Computed values

compound & case & functional & remark & result \\
\hline
otherwise H-saturated Si(110) & reaction InCl3(g) → InCl2* + Cl* (dissociative adsorption) at two bonded surface atoms (bare Si and bare Si), periodic surface cell, 1.25 nm² & r2SCAN+rVV10 & this method missed its lab check on barriers; no saddle was found & energy barrier measured from the start of the path 0.00 eV \\
SiOCH, modeled as methylated amorphous SiO₂ with 2.8 Si-CH₃ and 1.4 OH per nm² & reaction O-H* + CoCp(CO)2 → O-Co(CO)2* + CpH (CoCp(CO)2 = dicarbonyl(cyclopentadienyl)cobalt), simulation cell cross-section 1.45 nm² & optB88-vdW//r2SCAN+rVV10 & r2SCAN+rVV10 missed its lab check on barriers; one patch of a glass that a learned potential made; the slab may have a lower form & activation barrier from the adsorbed state 1.74 eV; TS energy relative to separated reactants 0.80 eV \\
NH₂/NH-terminated β-Si₃N₄(0001) (6.0 NH₂ nm⁻², 6.0 NH nm⁻²) & reaction N-H* + N-SiH2(NEt2)* → (N)2SiH2* + HNEt2 (later ligand exchange; following N-H* + SiH2(NEt2)2 → N-SiH2(NEt2)* + HNEt2; the grafted Si is bonded to one NH of the surface), periodic surface cell, 1.50 nm² & RPBE//r2SCAN+rVV10 & r2SCAN+rVV10 missed its lab check on barriers & activation energy barrier (Ea) 2.34 eV; Ea,rev (from adsorbed products) 1.94 eV \\
H-covered Ge(001)-2×1, with its top layer of Si & reaction H* + H* → H2(g) (recombinative desorption; both atoms leave one Si atom) with both atoms from the first of two neighbouring top atoms that aren't dimerised (SiH-H and SiH-H), periodic surface cell, 2.56 nm² & RPBE//r2SCAN+rVV10 & r2SCAN+rVV10 missed its lab check on barriers; the saddle covers only part of the step & activation energy barrier (Ea) 1.90 eV; Ea,rev (from adsorbed products) 0.49 eV \\